{"formula": "CuAgIrY₃Mg₃", "sg": "P3", "xc": "r²SCAN", "lattice constant a [Å]": 7.528, "lattice constant c [Å]": 4.006}
{"formula": "CaTiN2", "sg": "Pmmn", "case": "Se substituting for N (6-fold site), 1 in 16", "xc": "r²SCAN", "lattice constant a [Å]": 3.636, "lattice constant b [Å]": 3.961, "lattice constant c [Å]": 7.680, "mean distance from the doped site to its nearest neighbour [Å]": 2.388, "change in volume per atom [%]": 3.543}